First-principles data

Formula	Space group	Theory	Result
K2CdGeSe4	I-4	r2SCAN+rVV10 shifted to the HSE06 gap	calculated onset above band gap 0.11 eV; onset of direct absorption at 10 per μm 3.27 eV; direct absorption at 589 nm 0.00 per μm; efficiency of an ideal solar cell 0.5 μm thick by direct absorption 9.9 %
CsLaMo2O8	P-3m1	r2SCAN meta-GGA	energy above hull 45 meV/atom; cohesive energy 5.81 eV/atom; density 3.59 g/cm³
KErCl4	C2/c	r2SCAN+rVV10	distance to the next valence band 0.00 eV
Cr2NiRh	P4/mmm	r2SCAN meta-GGA	reflectance (450 nm) 64 %; reflectance (550 nm) 62 %; reflectance (633 nm) 52 %; reflectance (650 nm) 51 %
Sc5In2Sb	I4/mcm	r2SCAN meta-GGA	Curie temperature 152 K; mean field temperature 224 K; Curie Weiss temperature 224 K; magnon bandwidth 438 meV
V2CoRh	P4/mmm	r2SCAN meta-GGA	shear modulus 81.1 GPa; Young's modulus 217 GPa; Poisson ratio 0.34; density 8.70 g/cm³; hydrostatic bulk modulus 220 GPa; universal anisotropy index 0.99
HfTa3Fe8	R3m	r2SCAN meta-GGA	plasma frequency 3.27 eV; rms Fermi velocity 2.57 ×10⁵ m/s; resistivity times mean free path 13.2 ×10⁻¹⁶ Ω m²; lowest plasma frequency 2.86 eV; highest plasma frequency 3.45 eV; resistivity times mean free path along best axis 11.8 ×10⁻¹⁶ Ω m²
Sr2MgPd3Sn4	P-4m2	r2SCAN meta-GGA	permittivity at 633 nm (ε1) -9.0; permittivity at 633 nm (ε2) 8.5
La2PdZn4Ge3	P-4m2	r2SCAN meta-GGA	nearest neighbours (Zn–Ge) 2.48 Å; nearest neighbours (Pd–Zn) 2.53 Å; nearest neighbours (La–Ge) 3.27 Å
Na3Mg2RuO6	C2/m	r2SCAN meta-GGA	bulk modulus 112 GPa
MoNiPd4	P2/m	r2SCAN meta-GGA	quadrupole coupling size (Ni) 16.2 MHz; highest NQR line (Ni) 8.13 MHz
MgTa2Pd9	I4/mmm	r2SCAN meta-GGA	states at the Fermi level per eV per atom of its element (Ta 5d) 0.41; states at the Fermi level per eV per atom of its element (Pd 4d) 0.11